First-principles data

Formula	Case	Functional	Remark	Result
BPSG with an atomic ratio B:P:Si = 3:2:14 (modeled as Si28B6P4O75)	one Cl2 molecule, at one cell's bottleneck, in a ring of 8 Si, 1 B, 2 P and 11 O atoms, centred 1.82 Å from the nearest atom of the undisturbed glass, closest contact Cl to O 2.68 Å	r²SCAN+rVV10	not checked against measurements; the glass is a bond-switching model	activation energy of permeability (peak of the lowest-barrier path across the glass, gas-phase reference) 1.04 eV; bottleneck energy of the easiest diffusion path through the glass, relative to the most stable site 1.57 eV; zero-point contribution to the permeation barrier 0.04 eV
InGaZnO4 in non-crystalline form	one Ar atom	PBE0-D3(BJ) on r²SCAN+rVV10 geometries	not checked against measurements; a learned potential made the glass; in some cells the gas only turns or shifts at the saddle, or the barrier is only a lower bound for its path, or a lower path may be missing, or the top is approximate, as no saddle converged, or one of the path's saddles is unconfirmed, so the barrier may be too low	permeation energy barrier ΔE_perm (top of the easiest pathway through the glass, with the free gas as zero), median value for 5 cells 4.24 eV; median percolation barrier for diffusion through 5 glass cells, each measured from its deepest site 2.85 eV
amorphous MgSiO3	one Kr atom, at one cell's bottleneck, in a ring of 3 Mg, 3 Si and 6 O atoms, centred 1.19 Å from the nearest atom of the undisturbed glass, closest contact Kr to Mg 2.59 Å	PBE0-D3(BJ) on r²SCAN+rVV10 geometries	not checked against measurements; a learned potential made the glass; bonds of the glass change; a lower path may be missing	activation energy of permeability (peak of the lowest-barrier path across the glass, gas-phase reference) 4.11 eV; bottleneck energy of the easiest diffusion path through the glass, relative to the most stable site 3.80 eV
amorphous SiO2 structure of typical density obtained via bond-switching moves	one HF molecule, at one cell's bottleneck, in a ring of 7 Si and 7 O atoms, centred 2.45 Å from the nearest atom of the undisturbed glass, closest contact H to O 1.62 Å	PBE0-D3(BJ) on r²SCAN+rVV10 geometries	not checked against measurements; the glass is a bond-switching model	activation energy of permeability (peak of the lowest-barrier path across the glass, gas-phase reference) 0.07 eV; bottleneck energy of the easiest diffusion path through the glass, relative to the most stable site 0.46 eV